Computed values

When a free-standing 0.95 nm diameter [100] nanowire of RhAl (Pm-3m) (16 atoms per repeat, as Al8Rh8) is calculated with RPBE on rescaled r2SCAN geometries (remark: not checked against measurements), the excess energy over the bulk crystal (0 K) is 0.686 eV/atom and the excess energy per nominal surface area (0 K) is 1.92 J/m².
We ran LC-ωPBE-D3(BJ)/SMD//B3LYP-D4 on the breaking of the Si-C bond by H2O attack on Si(OH)F₂-CH₃ (a molecular model of low-k organosilicate) in aqueous media (neat H₂O, associative path, 3 added explicit H₂O) (remark: this method missed its lab check) and found that its Gibbs energy barrier at 25 °C (largest rise from the reactants or any minimum reached first) is 162.3 kJ/mol and its log10 of the Eyring rate per bond in s⁻¹ (25 °C, in pure water) is -15.6.
We ran HSE06 ΔSCF on r2SCAN+rVV10 geometries on a Cl atom (in Cl5Si2; bonded to Si, and to Hf of the surface; one of 2 alike) of reacted Si2Cl6 (split into Cl5Si2 (on Hf and O) and Cl (on Hf)) on hydroxylated (1̄11) surface of monoclinic HfO₂ with 2.3 terminal and 2.3 bridging OH groups per nm² (at a coverage of 0.76/nm²) (remark: not checked against measurements; other products may be lower) and found that its core-level Cl 2p3/2 binding-energy shift (relative to Cl bonded to Si in gaseous Si2Cl6) is -1.61 eV.
When the reaction N-H* + Ru(EtCp)2 → N-Ru(EtCp)* + EtCpH (Ru(EtCp)2 = bis(ethylcyclopentadienyl)ruthenium) at a full inhibitor layer of hexafluoroacetylacetone (enol) (bound by Hhfac + NH2* → C5HO2F6* + NH3; 1.7 per nm²), less one molecule per cell, on amorphous Si3N4 with 4.3 NH2 and 4.3 NH per nm² (1.16 nm² cell, gas at 10 Pa) is calculated with transition-state theory on r2SCAN+rVV10 (remark: not checked against measurements; its edge-sharing tetrahedra may be unusually reactive; one patch of a glass that a learned potential made; the slab has a lower form; with estimated vibrations), the Arrhenius activation energy of the reaction from the adsorbed state (250 °C) is 2.52 eV, the log10 of the prefactor of the reaction from the adsorbed state in s⁻¹ (250 °C) is 12.9, the log10 of the rate constant of the reaction from the adsorbed state in s⁻¹ (250 °C) is -11.4, the log10 of the reverse rate constant in s⁻¹ (250 °C) is 5.7, the Arrhenius activation energy of desorption of the gaseous product (250 °C) is 1.23 eV and the log10 of the prefactor of desorption of the gaseous product in s⁻¹ (250 °C) is 18.4.
We ran a collision-limit estimate on ωB97M(2)//PBE0-D3(BJ) with Lindemann falloff on the gas-phase reaction CHCOH → CHCO + H (remark: not checked against measurements) and found that its log10 of an upper bound on the rate constant in s⁻¹ (300 °C, in 100 Pa of N2) is -13.9.
When the surface reaction AlF_ad → Al_ad + F_ad on the Al termination of Al₃Ta(110) is calculated with rev-vdW-DF2, the Al-F distance in the transition state (breaking bond) is 2.45 Å, the magnitude of the transition state's imaginary frequency (rigid slab) is 109 cm-1, the net Bader charge on the adsorbate in the transition state is -0.66 e and the zero-point correction to the forward barrier is -0.02 eV.
When Cl atom elimination from SiOClBr upon gas-phase electron capture to leave the SiOBr⁻ anion is calculated with PBE0-D3(BJ)//ωB97X-D3(BJ) (remark: not checked against measurements), the thermochemical threshold energy at 0 K is 1.07 eV.
We ran r2SCAN+rVV10 on the reaction O-H* + Ru(EtCp)2 → O-Ru(EtCp)* + EtCpH (Ru(EtCp)2 = bis(ethylcyclopentadienyl)ruthenium) on amorphous TiO2 with 4.1 OH per nm² (1.46 nm² cell) (remark: one patch of a glass that a learned potential made) and found that its length of the new Ru-O bond in the product is 2.05 Å.
When wurtzite GaN with Mg on 12.5% of the cation sites and Zr on 12.5% of the cation sites (stress-free, one quasi-random Ga36Mg6Zr6N48 cell, uniform polarization reversal through the layered hexagonal structure) is calculated with DFT (PBEsol) (remark: not checked against measurements), the switching barrier is 256.0 meV per formula unit, the energy of the reversed state relative to the start, with the dopants left in place is -2.4 meV per formula unit and the spontaneous polarization (half the charge switched along c) is 121.7 μC/cm².
When AlMe3 adsorbed on GaN(0001), with H on three in four of the top Ga atoms (adsorbed without dissociation, 0.95/nm²) is calculated with HSE06-D3//r2SCAN+rVV10 (remark: not checked against measurements; the slab has an unscreened polarization field; a bond of the surface opens), the adsorption energy (against half a free Al2Me6 molecule) is -1.33 eV.
We ran r2SCAN+rVV10 on the removal of one surface atom as H2O(g) on fluorinated ZrO₂(1̄11) (monoclinic, rearranged, with F) + 4.5 adsorbed HF per nm² (1.33 nm² surface cell) (remark: not checked against measurements; a rebuilt layer, which a real surface needn't reach; an upper bound) and found that its removal energy (at the easiest site found, with any ligands taken from the surface) is 1.60 eV.
We ran r2SCAN+rVV10 on the reaction [C2F3O2]* + HfCl4 → Cl* + [C2F3O2]HfCl3* at a full inhibitor layer of CF3COOH (bound by CF3COOH → C2O2F3* + ½ H2; 6.3 per nm²) on clean (0001) surface of ruthenium (1.57 nm² supercell) (remark: not checked against measurements) and found that its reaction energy (from the separated reactants to the adsorbed products) is -0.80 eV.
We ran DFT-LDA on vacancy-compensated Al-doped Pca2₁ HfO₂, Al on 18.8% of cation sites and vacancies on 4.69% of O sites (fully relaxed Hf₂₆Al₆O₆₁ supercell, one special quasi-random structure) (remark: the polar phase is strongly distorted) and found that its mean static permittivity (at fixed strain) is 25.5, its static permittivity along the long axis a (at fixed strain) is 18.8, its static permittivity along b (at fixed strain) is 24.8 and its static permittivity along the polar axis c (at fixed strain) is 32.7.
When an isolated pair of neutral C and Te atoms (lowest electronic state found, spin-unrestricted) is calculated with scalar-relativistic CCSD(T) (remark: unlike r2SCAN's), the net number of unpaired spins (1 Å apart) is 0.00.
We ran a mean-field microkinetic model on r2SCAN+rVV10//rev-vdW-DF2 (worse than guessing on published processes) on Rh-on-Rh(111) thermal ALD with cyclopentadienyl(butadiene)rhodium dosed first, O₃ second and H₂ third (doses: 10 Pa for 2 s then 100 Pa for 10 s then 100 Pa for 10 s, with 5 s purges) (remark: this model missed its lab check; the precursor already loosens a ligand as it lands; the model has no sink for the precursor's carbon, so any that stays limits growth; no sign that the precursor is stable; the slab's lower magnetic state isn't used) and found that its highest temperature of the ALD window (scanned from 50 to 400 °C) is 400 °C.
When the reaction CH2CH(CH3)2* → H* + CH2C(CH3)2(g) (β-hydride elimination; the group's β H atom goes to the Si atom that bore the alkyl) at the two atoms of one dimer (Si-CH2CH(CH3)2 and Si-H) on otherwise hydrogen-terminated Si(001)-2×1 surface (2.36 nm² supercell) is calculated with HSE06-D3(BJ)//r2SCAN+rVV10 with a CCSD(T) cluster correction (remark: not checked against measurements), the activation barrier is 3.17 eV and the reverse barrier (from the adsorbed products) is 1.92 eV.
When an In atom (bonded to 6 O; 2.89 Å from the defect) at interstitial H (charge +1; as a hydroxyl; nearest metals Ga at 2.5 Å, Ga at 2.6 Å, Ga at 2.7 Å, In at 2.8 Å and Zn at 2.8 Å) in InGaZnO₄ quenched into the amorphous state at 270 K ps⁻¹ is calculated with HSE06 on r2SCAN geometries (remark: such values missed their lab check, which had only other elements; a learned potential made the glass), the quadrupole coupling C_Q of ¹¹⁵In is -289 MHz.
When N₂O on Si-CH₃-terminated α-cristobalite SiO₂(101) (4.9 Si-CH₃ per nm²) (coverage 0.61 per nm², reacted: CH3N2O (with CH3 from the surface, on Si)) is calculated with HSE06-D3//r2SCAN+rVV10 (remark: not checked against measurements; other products may be lower), the reactive adsorption energy from the gas (negative if exothermic) is -0.46 eV.
When As_Al in α-aluminum(III) oxide (R3̄c) (charge +1, spin 1/2, about C3 symmetry, nucleus: O with 3 Al at 1.89 to 2.02 Å and 1 As at 2.00 Å, 2.0 Å from the atom with the most spin, mean of 3 alike) is calculated with PBEsol on HSE06 geometries (remark: this charge is never the stable one; the sign means little, as η is near 1), the quadrupole coupling eQVzz/h of ¹⁷O is 2.96 MHz.
We ran ωB97M(2)//PBE0-D3(BJ) on the gas-phase reaction AsH2Me → AsH + CH4 (remark: not checked against measurements) and found that its reaction enthalpy at 298 K is 119.9 kJ/mol.
When gaseous Zn(SH)2 (name: bis(sulfanyl)zinc) is calculated with r2SCAN-D4//ωB97X-D3(BJ) (remark: not checked against measurements), the vertical ionization energy is 9.32 eV, the adiabatic ionization energy is 9.18 eV, the adiabatic electron affinity is 0.76 eV and the anion vertical detachment energy is 1.88 eV.
We ran optB88-vdW//r2SCAN+rVV10 on a full inhibitor layer of butylsilane (bound by SiH3(nBu) → SiC4H11* + ½ H2) on clean (111) surface of copper (grafting density 6.1 molecules/nm², 1.48 nm² simulation cell) (remark: r2SCAN+rVV10 missed its lab check on layers' densities and losses; a denser layer of further products may form) and found that its mean reaction energy per molecule is -0.84 eV and its reaction energy of putting back the most weakly held molecule is -1.06 eV.
We ran scalar-relativistic r2SCAN on an isolated system of one neutral niobium atom and one neutral gold atom (lowest potential curve found, separated-atom asymptote set to zero) (remark: not checked against measurements) and found that its interaction energy (0.35 Å apart) is 10843.3 eV, its interaction energy (0.4 Å apart) is 7456.7 eV, its interaction energy (0.45 Å apart) is 5205.7 eV, its interaction energy (0.5 Å apart) is 3696.9 eV, its interaction energy (0.6 Å apart) is 2010.0 eV and its interaction energy (0.7 Å apart) is 1168.7 eV.
When the reaction tmeda* → CH3N(CH2)CH2CH2N(CH3)CH3* + H* on Co/Si-terminated CoSi(100) (tmeda: tetramethylethylenediamine) is calculated with RPBE//rev-vdW-DF2 (remark: not checked against measurements), the reaction energy (each species adsorbed separately) is 0.29 eV.